DFT results

With PBE0, we obtain for a scandium-for-hafnium substitution paired with a fluorine-for-oxygen substitution (ScHf–FO) in monoclinic HfO₂ an association energy (F_O⁺ + Sc_Hf⁰ ⇌ (F_O-Sc_Hf)⁺, positive means attraction) of 0.20 eV, an association energy (F_O⁺ + Sc_Hf⁻ ⇌ (F_O-Sc_Hf)⁰, positive means attraction) of 0.54 eV and an association energy (F_O⁰ + Sc_Hf⁻ ⇌ (F_O-Sc_Hf)⁻, positive means attraction) of 0.40 eV.